## Sr3SiO5 [P4/ncc], (211) surface
r2SCAN results
surface formation energy: 1.20 J/m^2

## (310) In₅Cs₃F₁₂ surface [Im-3m, cubic]
r2SCAN+rVV10 results
remark: perhaps lowered by a distortion
surface formation energy: 0.00 J/m^2

## La2RuN3 [C2/c], (101) surface
r2SCAN+rVV10 results
work function: 2.55 eV

## PON [I2₁2₁2₁, orthorhombic]
r2SCAN results
mean atomic volume: 12.4 Å³ per atom

## Se5S [C2]
r2SCAN results
formation enthalpy: 0.02 eV per atom

## ErHg [Pm-3m]
r2SCAN results
D_calc: 12.52 g/cc
E_hull (compound itself excluded from the hull): -57 meV per atom
total DOS at the Fermi energy: 0.61 per eV per atom

## Au₄CaBa [P6/mmm, hexagonal]
r2SCAN results
magnetic moment: 0.00 Bohr magnetons per atom

## CoCaO₂ [R-3m, rhombohedral]
r2SCAN results
maximum on-site magnetic moment: 2.59 μ_B
saturation magnetisation μ_0M_s: 0.00 T
energy of the lowest non-ferromagnetic order relative to the ferromagnetic state: -1 meV per magnetic atom